{"formula": "Rb2KRuOF5", "sg": "I4mm, No. 107", "xc": "DFT-r2SCAN", "avg. spin mag. moment per Ru (own + induced) [μ_B]": 2}
{"formula": "MgMn3I8", "sg": "R-3m", "xc": "r²SCAN+U+rVV10", "avg. spin mag. moment per Mn (own + induced) [μ_B]": 5}
{"formula": "Rb3ScCr2Se6", "sg": "C2/m", "xc": "r²SCAN+rVV10", "avg. spin mag. moment per Cr (own + induced) [μ_B]": 3}
{"formula": "V6NiSb", "sg": "Pm-3", "xc": "DFT-r2SCAN", "avg. spin mag. moment per V (own + induced) [μ_B]": 0.64}
{"formula": "CaSc2VO6", "sg": "P1, No. 1", "xc": "r²SCAN+U", "avg. spin mag. moment per V (own + induced) [μ_B]": 1}
{"formula": "Sr3RhTiO7", "sg": "I4mm", "xc": "DFT-r2SCAN", "avg. spin mag. moment per Rh (own + induced) [μ_B]": 1.08}
{"formula": "KNiAsO4·H2O", "sg": "Pmn21", "xc": "r²SCAN+U", "avg. spin mag. moment per Ni (own + induced) [μ_B]": 2}
{"formula": "cubic Laves phase LaRu2", "xc": "DFT-r2SCAN", "remark": "With all its spins parallel, the crystal lies 0.56 meV per spin above this order in r2SCAN, which is far less than in the model. So its spins don't follow the model, and none of these values can be relied on", "avg. spin mag. moment per Ru (own + induced) [μ_B]": 0.56}
{"formula": "TlCaFeBr5", "sg": "C2/c, No. 15", "xc": "r²SCAN+U+rVV10", "avg. spin mag. moment per Fe (own + induced) [μ_B]": 4}
{"formula": "ahlfeldite (NiSeO3·2H2O)", "xc": "r²SCAN+U", "avg. spin mag. moment per Ni (own + induced) [μ_B]": 2}
{"formula": "MgAlF6", "sg": "Fm-3m, No. 225", "xc": "DFT-r2SCAN", "avg. spin mag. moment per F (own + induced) [μ_B]": 0.17}
{"formula": "Ca2YWO6", "sg": "C2/m, No. 12", "xc": "r²SCAN+U", "avg. spin mag. moment per W (own + induced) [μ_B]": 1}
{"formula": "CrNiP", "sg": "P-62m", "xc": "DFT-r2SCAN", "avg. spin mag. moment per Cr (own + induced) [μ_B]": 3.03}
{"formula": "LiLa4CoO8", "sg": "Cmmm", "xc": "r²SCAN+U", "avg. spin mag. moment per Co (own + induced) [μ_B]": 2}
{"formula": "MnPS3", "sg": "P-31m, No. 162", "xc": "DFT-r2SCAN", "avg. spin mag. moment per Mn (own + induced) [μ_B]": 4.93}
{"formula": "In2CrZr2S6", "sg": "C2/m, No. 12", "xc": "DFT-r2SCAN", "avg. spin mag. moment per Cr (own + induced) [μ_B]": 3.9}
{"formula": "Ti4CrPd3", "sg": "P4/mmm, No. 123", "xc": "DFT-r2SCAN", "avg. spin mag. moment per Cr (own + induced) [μ_B]": 2.95}
{"formula": "LaCrO4", "sg": "P21/c", "xc": "r²SCAN+U", "avg. spin mag. moment per Cr (own + induced) [μ_B]": 1}
{"formula": "ordered TiI0.5Cl2.5", "sg": "Amm2, No. 38", "xc": "r²SCAN+U+rVV10", "avg. spin mag. moment per Ti (own + induced) [μ_B]": 1}
{"formula": "Sc3Mn2Si3", "sg": "Cmcm", "xc": "DFT-r2SCAN", "remark": "With all its spins parallel, the crystal lies 59 meV per spin above this order in r2SCAN, which is far more than in the model. So its spins don't follow the model, and none of these values can be relied on", "avg. spin mag. moment per Mn (own + induced) [μ_B]": 2.74}
{"formula": "CrTiWO6", "sg": "P4_2nm, No. 102", "xc": "r²SCAN+U", "avg. spin mag. moment per Cr (own + induced) [μ_B]": 3, "avg. spin mag. moment per W (own + induced) [μ_B]": 1}
{"formula": "EuZrS3", "sg": "Pnma, No. 62", "xc": "r²SCAN+U", "avg. spin mag. moment per Eu (own + induced) [μ_B]": 6.98}
{"formula": "K3FeO4", "sg": "Pnma, No. 62", "xc": "r²SCAN+U", "avg. spin mag. moment per Fe (own + induced) [μ_B]": 3}
{"formula": "CaVF4", "sg": "I4_1md, No. 109", "xc": "r²SCAN+U", "avg. spin mag. moment per V (own + induced) [μ_B]": 3}
{"formula": "BaAg(CO3)2", "sg": "C2/c, No. 15", "xc": "DFT-r2SCAN", "avg. spin mag. moment per Ag (own + induced) [μ_B]": 1}
{"formula": "Tl2NbCl6", "sg": "I4/mmm, No. 139", "xc": "r²SCAN+rVV10", "avg. spin mag. moment per Nb (own + induced) [μ_B]": 1}
{"formula": "AgMnHF6", "sg": "P1, No. 1", "xc": "r²SCAN+U", "avg. spin mag. moment per Ag (own + induced) [μ_B]": 0.90, "avg. spin mag. moment per Mn (own + induced) [μ_B]": 3.9}
{"formula": "K2TcI2Br4", "sg": "C2/m, No. 12", "xc": "r²SCAN+rVV10", "avg. spin mag. moment per Tc (own + induced) [μ_B]": 3}
{"formula": "RbTlCoBr4", "sg": "P21/m", "xc": "r²SCAN+U+rVV10", "avg. spin mag. moment per Co (own + induced) [μ_B]": 3}
{"formula": "BaMo(AsO4)2", "sg": "P-3, No. 147", "xc": "r²SCAN+U", "avg. spin mag. moment per Mo (own + induced) [μ_B]": 2}
{"formula": "K2VBr4F2", "sg": "I4/mmm, No. 139", "xc": "r²SCAN+U+rVV10", "avg. spin mag. moment per V (own + induced) [μ_B]": 1}
{"formula": "Ni2RuIr2", "sg": "Immm, No. 71", "xc": "DFT-r2SCAN", "avg. spin mag. moment per Ni (own + induced) [μ_B]": 0.67}